Calculated properties

BF(a) + H(a) → HF(a) + B(a) on Mo(321) by optB88-vdW//rev-vdW-DF2 (remark: not checked against measurements) => energy of reaction with all species adsorbed separately 1.72 eV
HCO(ads) → CO(ads) + H(ads) on NiSi(010) (Ni/Si termination, b < a < c) by r2SCAN+rVV10//rev-vdW-DF2 (remark: not checked against measurements) => energy of reaction with all species adsorbed separately 0.42 eV